## a-In-Ga-O (cation ratio In:Ga = 1:5), O atom (bonded to 3 Ga; 3.26 Å from the defect) at an O vacancy holding one H (charge +1; as H on metal; the missing O was bonded to 3 Ga; nearest metals Ga at 1.8 Å, Ga at 1.8 Å, Ga at 2.2 Å, Ga at 3.5 Å and Ga at 3.9 Å)
LAK on r2SCAN geometries results
remark: such values missed their lab check; a learned potential made the glass
¹⁷O quadrupolar coupling constant C_Q: -4.31 MHz

## HZO (HfZrO$_4$) (Pc), H$_{\mathrm{i}}$–Sr$_{\mathrm{Hf}}$, polar orthorhombic phase, Hf and Zr in alternate (001) planes, charge -3, C1 symmetry, local vibrational mode: the highest of 3
r2SCAN meta-GGA results
harm. freq.: 1472 1/cm
harmonic frequency with the defect's H replaced by D: 1053 1/cm

## amorphous Si3N4 with 4.3 NH2 and 4.3 NH per nm², reaction Mo(NMe2)4 → MoC8H24N4* (in which the surface's N-Si bond parts; Mo(NMe2)4 = tetrakis(dimethylamido)molybdenum), 1.16 nm² cell, gas at 10 Pa
transition-state theory on r2SCAN+rVV10 results
remark: this method missed its lab check on sticking probabilities; a structure isn't fully relaxed; its edge-sharing tetrahedra may be unusually reactive; one patch of a glass that a learned potential made; other bonds change too; the adsorbed and transition states count from slightly different forms of the surface; the slab has a lower form; with estimated vibrations
log10 of net reaction events per site per second at 150 °C, disregarding competing reactions: -10.6
log10 of net reaction events per site per second at 250 °C, disregarding competing reactions: -9.1
log10 of net reaction events per site per second at 350 °C, disregarding competing reactions: -8.1
log10 of net reaction events per site per second at 450 °C, disregarding competing reactions: -7.4

## wurtzite ZnO alloyed with Li and In at 4.17% and 4.17% of the cation sites, respectively, fully relaxed, single Zn$_{44}$Li$_2$In$_2$O$_{48}$ SQS, single domain
DFT-LDA results
remark: the same calculation in r2SCAN+rVV10 missed its lab check
piezoelectric coefficient d$_{33}$: 13.4 pm/V
piezoelectric coefficient d$_{31}$: -6.7 pm/V
piezoelectric coefficient d$_{15}$: -14.9 pm/V
effective piezoelectric coefficient d33,f of a clamped film along c: 6.37 pm/V

## gas-phase reaction Ir(hfac)(chd) → Ir(chd) + hfac, chd: 1,3-cyclohexadiene, hfac: hexafluoroacetylacetonato
a collision-limit estimate on PBE0-D3(BJ) results
remark: not checked against measurements
upper-bound log10 k(p→∞) at 200 °C, with k in s⁻¹: -36.5
upper-bound log10 k(p→∞) at 300 °C, with k in s⁻¹: -26.3
upper-bound log10 k(p→∞) at 400 °C, with k in s⁻¹: -19.1

## amorphous In-Ga-Zn oxide (In:Ga:Zn = 3:1:2), O atom (bonded to 1 In, 1 Ga and 1 Zn; 3.05 Å from the defect) at an O vacancy (charge 0; the missing O was bonded to 1 In and 3 Zn; nearest metals In at 1.7 Å, Zn at 2.0 Å, Zn at 2.3 Å, Zn at 2.5 Å and Zn at 3.4 Å)
r2SCAN meta-GGA results
remark: not checked against measurements; a learned potential made the glass; it may ionize in a larger cell; with the core hole its sign may differ
initial-state chemical shift of the O 1s binding energy from its mean in the defect-free film: 0.18 eV
initial-state chemical shift of the O 1s XPS binding energy from the same atom's defect-free value: 0.26 eV

## initially unpassivated molybdenum (100) surface with fluorine adsorbed to an areal density of 2.5 atoms/nm², 0.79 nm² slab cell
r2SCAN+rVV10 results
remark: a rebuilt layer, which a real surface needn't reach; r2SCAN+rVV10's magnetism here may be an artefact; this method missed its lab check on level shifts
electronic work function: 4.39 eV
ΔWF vs. unmodified surface: 0.24 eV

## gaseous RuOCl2, name: dichlorooxoruthenium
binary-encounter-Bethe (BEB) theory on Hartree-Fock orbitals with an ωB97M-V threshold results
remark: not checked against measurements; Hartree-Fock's electronic state may differ from DFT's; a ground state's spin is unsure
Maxwellian electron-impact ionization rate coefficient at T$_e$ = 2 eV: 1.5e-16 m³/s
Maxwellian electron-impact ionization rate coefficient at T$_e$ = 3 eV: 1.6e-15 m³/s
Maxwellian electron-impact ionization rate coefficient at T$_e$ = 5 eV: 1.2e-14 m³/s
Maxwellian electron-impact ionization rate coefficient at T$_e$ = 10 eV: 7e-14 m³/s

## inward hopping of Cl at the Si termination of NiSi$_2$(111), Cl at 2.0 at./nm², from its strongest binding site on the surface to its strongest within 2.58 Å below it
BEEF-vdW + harmonic transition-state theory on rescaled rev-vdW-DF2 geometries and vibrations results
remark: not checked against measurements; a lower route may have been missed; rough, as the saddle is mainly a motion of other atoms; the saddle leads to a state with a displaced host atom
log₁₀ rate constant (s⁻¹) at 200 °C: -51.5
log₁₀ rate constant (s⁻¹) at 300 °C: -40.5
log₁₀ rate constant (s⁻¹) at 400 °C: -32.7

## diffusion of the Si self-interstitial along the (112)[1-10] symmetric tilt grain boundary in C11b MoSi2
r2SCAN meta-GGA results
remark: not checked against measurements
point-defect segregation energy from bulk MoSi$_2$ (negative if exothermic): -4.51 eV

## the reaction 3 Ir(C2H4)2Cp(g) + 10 SiH2I2(g) → Ir3Si5(s) + 3 CpH(g) + 5 SiI4(g) + 6 C2H4(g) + 17/2 H2(g)
r2SCAN+rVV10//rev-vdW-DF2 results
remark: this method missed its lab check, putting depositions too far uphill
electronic energy change of the reaction, ΔE: -5.72 eV
reaction free energy ΔG(T = 200 °C, p$_i$ = 1 bar for each gas): -11.18 eV
reaction free energy ΔG(T = 300 °C, p$_i$ = 1 bar for each gas): -12.23 eV
reaction free energy ΔG(T = 400 °C, p$_i$ = 1 bar for each gas): -13.28 eV

## gas-phase dissociative electron attachment e⁻ + ZnMe(O2CH) → Zn(O2CH) + CH3⁻
CCSD(T)//ωB97X-D3(BJ) results
remark: not checked against measurements
E$_{th}$ (thermochemical, 0 K): 3.17 eV

## aqueous cleavage of the Ti-N bond of Ti(OOH)(OH)2-NHTi(OH)3 (a cluster model of titanium nitride in peroxide) by H2O2 (keeping its O-O bond), 3 additional explicit water molecules, 1 M etchant, pathway in which the metal first binds the incoming group
PBE0-D3(BJ)/SMD//B3LYP-D4 results
remark: this method missed its lab check; the metal has fewer neighbors than in many solids, so may react far more easily than its film; the metal may hold too few waters; ωB97M-V's barriers on metals are below measured ones; forms with a further bridge, which can be much lower, were left out
Gibbs free energy barrier at 25 °C (largest rise from the reactants or any preceding minimum): 63.9 kJ/mol
log10 of the per-bond transition state theory rate in s⁻¹ at 25 °C in 1 M etchant: 1.6

## rutile TiO$_2$ with 2.6 substitutions per nm² (2 F for one O) on its originally clean (110) facet, removal of one surface atom as TiF4(g), 1.15 nm² slab cell
RPBE//r2SCAN+rVV10 results
remark: not checked against measurements; an upper bound; sensitive to the slab's thickness
E$_{rem}$, lowest value among the sites found, any ligands sourced from the surface: 1.96 eV

## (22-41)[1-100] symmetric tilt grain boundary in AlB2-type TiB2
r2SCAN meta-GGA results
remark: not checked against measurements
Griffith work of fracture to the crystal's plain, relaxed surfaces: 5.52 J m⁻²
Griffith work of fracture of the perfect crystal on the boundary planes: 8.29 J m⁻²

## amorphous In-Ga oxide (In:Ga = 1:1), O atom (bonded to 2 In and 2 Ga at 1.93 to 2.25 Å), defect-free, quenched sample 1
r2SCAN with semicore states results
remark: such values missed their lab check; a learned potential made the glass
¹⁷O quadrupolar coupling constant C_Q: -3.02 MHz

## gaseous VMe2, name: dimethylvanadium
PBE0-D3(BJ)//ωB97X-D3(BJ) results
remark: not checked against measurements
first vertical ionization energy: 7.46 eV
AIE (cation rearranges): 6.43 eV
VEA: 0.51 eV
EA (adiabatic): 0.65 eV
vertical photodetachment energy of the anion: 0.75 eV

## amorphous Ni$_{60}$Nb$_{40}$ with one nickel atom removed, mean across local environments, one per site
PBEsol on r2SCAN geometries results
remark: not checked against measurements; a learned potential made the glass; only 2 sites gave a value; sites were chosen for an easy hop of the host's atom
vacancy hopping barrier through exchange with a neighbouring Ni atom: 0.30 eV

## wurtzite CoO(0001) with 5.7 bridging OH per nm² (a model of cobalt's native oxide) versus methylated amorphous SiO2 (a model of SiOCH), with 2.8 Si-CH3 and 1.4 OH per nm², initial uptake of bis(ethylcyclopentadienyl)ruthenium after the inhibitor butanethiol (100 Pa; a full layer wherever it stays), at 10 Pa precursor
transition-state theory on HSE06-D3(BJ)//r2SCAN+rVV10 (no better than guessing on published processes) results
remark: r2SCAN+rVV10 missed its lab check on sticking probabilities; first steps on ideal surfaces, not a film's selectivity; one patch of a glass that a learned potential made; the slab may have a lower form; this approach missed its lab check on selectivity; uptake on SiOCH may be too high; uptake on oxidised Co may be too low
base-10 logarithm of the oxidized-Co-to-SiOCH uptake rate ratio at 250 °C: -47.3
base-10 logarithm of the oxidized-Co-to-SiOCH uptake rate ratio at 350 °C: -40.5

## amorphous 2:2:1 indium-gallium-zinc oxide, O atom (bonded to 2 In, 1 Ga and 1 Zn at 1.92 to 2.37 Å), quenched sample no. 7, free of defects
r2SCAN with semicore states results
remark: such values missed their lab check; a learned potential made the glass
¹⁷O quadrupolar coupling constant C_Q: 3.55 MHz

## an SnS-type monolayer of GeS, at +1% biaxial strain, relaxed from a polar start
HSE06 on r2SCAN+rVV10 geometries results
remark: not checked against measurements
Γ-point valence band edge referenced to the upper vacuum level: -5.578 eV
CB edge position (0.77 of the way from the zone centre to Y) vs. top vacuum level: -3.112 eV

## amorphous HfO2 with 6.7 OH per nm², reaction MoCl5 → MoCl4* + Cl* at a full inhibitor layer of butanethiol (bound by BuSH + OH* → C4H9S* + H2O; 3.3 per nm²), 1.19 nm² cell
rev-vdW-DF2//r2SCAN+rVV10 results
remark: not checked against measurements; one patch of a glass that a learned potential made; other bonds change too
reaction energy from the separated reactants to the adsorbed products: -0.61 eV

## product complex of the gas-phase protolysis Ti(N(CH3)2)4 + HCOOH → Ti(N(CH3)2)3(HCOO) + HN(CH3)2, 2S+1 = 1
PW6B95-D3(BJ)//ωB97X-D3(BJ) results
remark: not checked against measurements
enthalpy minus the summed enthalpies of the isolated reactants, all at 298 K: -134.4 kJ/mol

## copper dialuminide (CuAl$_2$) (I4/mcm), N trapped at a vacancy of Al, nearest neighbors of N: 4 Al
r2SCAN meta-GGA results
shortest N-Al interatomic distance: 1.87 Å
d(N–nearest occupied ideal Al site): 1.70 Å
off-centre distance of N from the nearest Al vacancy site: 3.0 Å

## the Σ13 (510)[001] symmetric tilt grain boundary in rock-salt TiN
DFT (PBEsol) results
remark: not checked against measurements
work of separation: 1.43 J m⁻²

## Br atom loss from gas-phase CrOBr$_2$⁻ to give CrOBr⁻
ωB97M-V//ωB97X-D3(BJ) results
remark: not checked against measurements; unsure, as CCSD(T) disagrees
energy of dissociation at 0 K: 3.99 eV

## one Mo atom on defect-free freestanding single-layer InSe
RPBE on r2SCAN+rVV10 geometries results
remark: not checked against measurements; the top is a crossing of two electronic states; a trap on the path costs more to leave; the highest hop lies on one face, not in the crossing; assumes that the spin changes freely
through-plane migration barrier across the sheet from the landing site: 0.25 eV

## reaction MoH2Cp2* → MoHCp2* + H* on Mo/N-terminated β-Mo2N(001)
optB88-vdW//rev-vdW-DF2 results
remark: this method puts whole depositions too far uphill
Δ$_r$E for separately adsorbed species: 0.29 eV

## MgSiO$_3$ (amorphous), one H2 molecule, bottleneck geometry for a single cell: centre to nearest atom of the empty glass 1.98 Å, ring composition 2 Mg, 3 Si and 5 O, shortest guest–glass separation H···O 1.96 Å
r2SCAN+rVV10 results
remark: not checked against measurements; a learned potential made the glass; bonds of the glass change
permeation barrier (highest point on the lowest-barrier path through the glass, relative to the free gas): 0.96 eV
percolation barrier for diffusion through the glass, measured from the deepest site: 1.05 eV
ZPE correction to the activation energy of permeation: 0.17 eV

## isolated neutral Na–Ar diatomic system, lowest state found, referenced to the free atoms
scalar-relativistic CCSD(T) results
remark: not checked against measurements
pair interaction energy at an interatomic distance of 0.9 Å: 80.41 eV
pair interaction energy at an interatomic distance of 1 Å: 57.51 eV
pair interaction energy at an interatomic distance of 1.1 Å: 42.05 eV
pair interaction energy at an interatomic distance of 1.2 Å: 30.49 eV
pair interaction energy at an interatomic distance of 1.3 Å: 21.61 eV
pair interaction energy at an interatomic distance of 1.4 Å: 15.03 eV

## gas-phase dissociative ionization e⁻ + PH(NMe2) → PH + NMe2⁺ + 2 e⁻
CCSD(T)//ωB97X-D3(BJ) results
remark: not checked against measurements; a ground state's spin is unsure; the ion is taken intact, though it has a lower isomer
E$_{th}$ (thermochemical, 0 K): 11.84 eV

## a Ga dangling bond (backed by three As) with added F near the interface of Al2O3 on In0.5Ga0.5As(110), 1.1 Å into the In0.5Ga0.5As from interface 1, the upper (110) face of In0.5Ga0.5As against Al2O3
HISS results
remark: one site in one model; the site was built around H, so may be tight; a lower structure may be missing; the passivant also bonds to other atoms; not checked against measurements
E$_b$(F) at constant q = 0 (vs. free F atom, E$_b$ > 0 means bound): 6.01 eV
binding energy of F in the p-type limit (E$_F$ at the In$_{0.5}$Ga$_{0.5}$As VBM, free-atom reference, positive if bound): 4.83 eV
binding energy with respect to free atomic fluorine for a mid-gap Fermi level in In$_{0.5}$Ga$_{0.5}$As (positive means favourable): 5.25 eV
E$_b$ vs. free F atom (E$_F$ = E$_c$ of In$_{0.5}$Ga$_{0.5}$As, > 0 if bound): 5.67 eV